DFT results

Ni2Pt3 (C2/m, #12), element: Ni / DFT-r2SCAN / avg. screening shift (Ni 2p3/2) -0.99 eV